First-principles data

| formula | symmetry | case | theory | remark | result |
|---|---|---|---|---|---|
| Pu-Co compound PuCo$_2$ | No. 227 | Fe-for-Co substitution, 1/16 substitution | DFT (LDA) | doubtful | density of electronic states g(E) within roughly 0.4 eV on either side of the Fermi level 2.315 states/eV per atom; spin polarization ratio near the Fermi energy 68.79 %; net spin magnetization integrated over the cell 26.18 μ_B; maximum spin magnetic moment on a single atom 4.353 μ_B |
| Ta$_4$Pt$_2$CoNiCu$_4$Al$_4$ | No. 121 | - | SG4 | - | density of electronic states g(E) within roughly 0.4 eV on either side of the Fermi level 0.425 states/eV per atom; E$_{mix}$ (ref. Ta$_2$PtNiCu$_2$Al$_2$ and Ta$_2$PtCoCu$_2$Al$_2$, both P$\bar{4}$m2) -0.169 meV/atom |
| Mg-Sc-Co compound Mg$_2$Sc$_2$Co | No. 139 | - | DFT-r2SCAN | - | density of electronic states g(E) within roughly 0.4 eV on either side of the Fermi level 0.408 states/eV per atom; spin polarization ratio near the Fermi energy 19.32 %; maximum spin magnetic moment on a single atom 1.451 μ_B |
| In$_5$AlN$_4$P$_2$ | No. 156 | Zn-for-In substitution (site 5 of 5), Zn doping level: 5% | DFT (LDA) | - | density of electronic states g(E) within roughly 0.4 eV on either side of the Fermi level 0.100 states/eV per atom |
| zirconium cobalt boride ZrCo$_3$B$_2$ | No. 166 | Ta-for-Zr substitution (site 1 of 2), 1/6 substitution | r2SCAN+SOC | - | density of electronic states g(E) within roughly 0.4 eV on either side of the Fermi level 0.499 states/eV per atom |
| chromium manganese iridium silicide CrMnIrSi | No. 216 | Ni-for-Si substitution, 1/8 substitution | DFT-PBEsol | doubtful | density of electronic states g(E) within roughly 0.4 eV on either side of the Fermi level 0.560 states/eV per atom; spin polarization ratio near the Fermi energy 57.32 %; net spin magnetization integrated over the cell 12.69 μ_B; maximum spin magnetic moment on a single atom 2.907 μ_B |
| titanium gallium silicide Ti$_6$GaSi | No. 187 | neutral Ga-on-Ti antisite (site 1 of 2), 24-atom simulation cell | HSE12s+SOC | - | density of electronic states g(E) within roughly 0.4 eV on either side of the Fermi level 0.565 states/eV per atom |
| TaW3S3Se5 | P1 | V substituting for W (next to 1 S and 5 Se), 1 in 6 | r2SCAN+D3(BJ) | - | density of electronic states g(E) within roughly 0.4 eV on either side of the Fermi level 0.401 states/eV per atom |
| calcium copper phosphide CaCu$_2$P$_2$ | No. 139 | Cl-for-P substitution, 1/18 substitution | DFT-HSE06 | - | density of electronic states g(E) within roughly 0.4 eV on either side of the Fermi level 0.158 states/eV per atom |
| hafnium titanium vanadium sulfide Hf$_2$TiV$_2$S$_{10}$ | No. 164 | - | GAM | - | density of electronic states g(E) within roughly 0.4 eV on either side of the Fermi level 0.367 states/eV per atom; spin polarization ratio near the Fermi energy 76.46 %; maximum spin magnetic moment on a single atom 1.449 μ_B |
| V-Mn-Al compound VMnAl$_2$ | No. 123 | - | DFT-PBEsol | - | density of electronic states g(E) within roughly 0.4 eV on either side of the Fermi level 0.714 states/eV per atom; spin polarization ratio near the Fermi energy -4.89 %; maximum spin magnetic moment on a single atom 2.366 μ_B |
| linzhiite (FeSi$_2$) | - | Co-for-Fe substitution, Co doping level: 25% | mTASK | doubtful | density of electronic states g(E) within roughly 0.4 eV on either side of the Fermi level 0.229 states/eV per atom; spin polarization ratio near the Fermi energy 43.14 %; net spin magnetization integrated over the cell 1.636 μ_B; maximum spin magnetic moment on a single atom 0.950 μ_B |